Calculated properties

* rock-salt indium phosphide, -2.25% uniaxial strain along [111]: HSE06 hybrid DFT lowest q = 0 optical phonon frequency ν_opt (minus sign if imaginary) 154.3 1/cm